DFT results

crystal  symmetry  system  functional  remark  result
Sc7AlN8  C2/m  under uniaxial strain of +2.4% in the [100] direction  GGA-PBEsol  -  lattice constant a 14.01 Å; lattice constant b 3.115 Å; lattice constant c 10.43 Å; density 4.276 g/cm³; mean distance to the nearest neighbour 2.187 Å; shortest distance from Sc to its first shell of neighbours 2.186 Å
W3Ni  Pm-3m  -  SCAN  doubtful: it includes the strain energy of another functional's geometry  formation energy 0.24 eV/atom
ThCo2  P6/mmm  -  GGA-PBEsol  -  formation energy -0.23 eV/atom
W2Mo2S5Se3  -  sheet  PBEsol+SOC  doubtful  ionization potential 5.37 eV